AuSbTe(110) surface (#15), 4.2 Å thin film by HSE06 hybrid DFT -> calculated minimum direct energy gap 1.125 eV
Ti4VAl2C3 (#160), N_C center (site 2 of 3), 1/12 substitution by HSE06 hybrid DFT -> energy of substitution -2.02 eV
Mg2MnO3 (#71), Al_Mn center, 1/6 substitution by r2SCAN meta-GGA -> energy of substitution 0.27 eV
BPSe4 (#16), S_Se center (site 1 of 2), 1/32 substitution by rVV10 (remark: doubtful: it relaxed to a cell whose proportions differ from the given one's by over 8%) -> energy of substitution -0.56 eV
BaSnS3(010) surface (#62), 3.9 Å thin film by DFT-LDA -> calculated band gap Eg 2.58 eV
PdPt2Ni5 (Cmmm) by MACE-MPA-0 (machine-learned potential) -> Hill shear modulus 81.60 GPa, Young's modulus (Voigt–Reuss–Hill average) 216.1 GPa, maximum zone-centre phonon frequency ω_max of the modelled cell 236.3 cm^-1, energy relative to the composition-weighted average of Pt3Ni5 and Pd3Ni5 in their Cmmm forms -9.461 meV per atom, isotropic Poisson ratio (VRH) 0.324, polycrystalline longitudinal sound velocity 4.948 km/s
NbCoSi (#216) by DFT (PBEsol) -> isotropic Poisson ratio (VRH) 0.269, polycrystalline longitudinal sound velocity 7.240 km/s, S-wave velocity of the polycrystalline material 4.069 km/s, Debye temperature (elastic) 553.9 K
US2O9 (P-1), P substituting for O (site 1 of 9), 1 in 18 by DFT (PBEsol) -> energy of substitution 5.12 eV
TiWB2 (Pmc21), neutral Ti-on-W antisite, 32-atom cell by r2SCAN meta-GGA -> electronic density of states near the Fermi level (within about 0.4 eV) 0.223 states/eV per atom
BeCdSSe (P3m1), (11-20) surface, 9.5 Å film by HISS -> calculated band gap Eg 3.10 eV
ZrPt7Ge2 (Fmmm), Fe substituting for Pt (10-fold site), 1 in 21 by SevenNet-l3i5 (machine-learned potential) -> energy of substitution 0.85 eV
Hf5In (#189), Zr_Hf center (next to 10 Hf and 2 In), 1/30 substitution by r2SCAN meta-GGA -> cell length a 5.485 Å, c 5.087 Å, average bond length at the dopant site (12 nearest neighbors) 3.158 Å, lattice volume change on a per-atom basis 0.164 %